First-principles data

r2SCAN predicts that NaCdP (Pnma) has an averaged effective mass of the heavier carrier type (electron or hole) of 0.62 m0.
r2SCAN+rVV10 predicts that Zn2GeSiAs4 (I-4, tetragonal) has an averaged effective mass of the heavier carrier type (electron or hole) of 0.35 m0.